Computed values

L10 manganese aluminum, under biaxial strain of -2.4% in the (110) plane by rev-vdW-DF2 -> net spin moment 1.09 μB/atom
Al3BiSb2O6 (No. 12) by PBEsol -> theoretical density 6.660 g/cm³, average nearest-neighbour interatomic distance 2.067 Å, unit-cell parameter a 5.254 Å, unit cell dimension b 9.099 Å, c 6.794 Å, angle between the a and c axes of the conventional cell 104.9 °
Zn3CdP8 (No. 1) by HSE06 (remark: doubtful: it includes the strain energy of another functional's geometry) -> E_mix (ref. CdP2 and ZnP2, both Pna21) 9.957 meV per atom
Ba4CaBi2O2 (No. 123) by r2SCAN+D3(BJ) -> calculated VBM–CBM gap 0.36 eV
bismuth dioxide (No. 15) by r2SCAN -> static dielectric constant ε0 26.2
ZrIr7 (No. 225) by rVV10 -> enthalpy of formation -0.35 eV atom⁻¹
Li2MgGa (No. 225) by vdW-DF-cx -> electronic density of states near the Fermi level (within about 0.2 eV) 0.310 states/eV per atom, mean magnitude of the group velocity on the Fermi surface 9.515 10⁵ m/s, shear modulus (VRH average) 20.58 GPa, isotropic Young's modulus in the Voigt–Reuss–Hill (VRH) scheme 50.38 GPa, c11 38.56 GPa, c12 26.39 GPa
Li2SrSe2 (No. 164) by PBEsol (remark: without LO-TO splitting) -> top zone-centre optical mode 353 cm-1
CaMgPH (No. 166), under biaxial strain of +1% in the (11-20) plane by HSE03 (remark: without LO-TO splitting) -> top zone-centre optical mode 1157 cm-1
Zn4SSe3 (No. 47) by r2SCAN (remark: without LO-TO splitting) -> top zone-centre optical mode 223 cm-1
BaTcN3 (No. 63) by r2SCAN+rVV10 (remark: doubtful: the average over energy may be far from the value at the Fermi level itself, and can even change the other way) -> electronic density of states near the Fermi level (within about 0.2 eV) 0.337 states/eV per atom
AgGaGe5 (P4/mmm) by MACE-MPA-0 (machine-learned potential) -> average volume per atom 20.1 Å³ per atom